Computed values

Formula	Symmetry	Case	Method	Remark	Result	experiment
zirconium(IV) chloride	P2/c, No. 13	+1.2% [100] uniaxial strain	HSE06@PBE	-	computed band gap 5.17 eV	-
nickel disilicide	Fm-3m, No. 225	-1% (001) biaxial strain	PW91	-	computed band gap 0.00 eV	-
zinc-blende scandium mononitride	-	-	GGA-PBE	-	shear modulus (Hill average) 45.07 GPa; Young's modulus (Hill average) 122.1 GPa; energy relative to the rocksalt structure 303.2 meV/atom; Poisson's ratio (Hill average) 0.355; longitudinal speed of sound in a polycrystal 7.752 km/s	-
nickel monoxide	R-3m, No. 166	-1% [11-20] uniaxial strain	PET-OMat-S (machine-learned potential)	-	energy relative to the unstrained cell 0.677 meV/atom; uniaxial stress, positive in tension -2.265 GPa	-
rock-salt NbC	Fm-3m	+1.6% biaxial strain in the (001) plane	SCAN	without LO-TO splitting	highest zone-center phonon 527 cm⁻¹	unstrained NbC (Fm-3m): zone-centre TO phonon 17 THz (zone-centre optical mode, TO and LO not distinguished)
rock-salt CrN	Fm-3m	-	GGA-PBE	not the ground state	magnetic moment 1.04 μB per atom	-
Rb2GeSe3	C2/m	+3% biaxial strain in the (001) plane, other dimensions held	LDA	-	electron effective mass 0.92 electron masses	-
CsSb2Se6	Fd-3m, No. 227	at a pressure of 1.5 GPa	GGA-PBE	-	lattice constant a 13.38 Å; density 4.712 g/cm³; mean distance to the nearest neighbour 2.798 Å; shortest distance from Se to its first shell of neighbours 2.677 Å; longest distance from Se to its first shell of neighbours 2.677 Å; change in volume -4.523 %	-